HfSi4C5 (P3m1)
functional: r²SCAN
static k value: 12.8

GaSnO<sub>3</sub> (P-31m)
functional: PBEsol
static k value: 9.5

K<sub>5</sub>RbOTe<sub>2</sub> (I4mm)
functional: PBEsol
static k value: 10.4

BaSrMgMoO<sub>6</sub> (F-43m), under 15 GPa pressure
functional: r²SCAN
static k value: 19.2